First-principles data

r2SCAN meta-GGA gives ZnSr2N2 (I4/mmm) a theoretical bandgap energy of 1.14 eV.

r2SCAN+rVV10 gives GaSc3C3 (Pmma) a shear modulus of 66 GPa and an E of 163 GPa.

r2SCAN+rVV10 predicts that SnInSe (R-3m) has a volume per atom of 31.6 Å³/atom.

r2SCAN meta-GGA gives cubic V2MnO4 a formation energy of -2.50 eV atom⁻¹.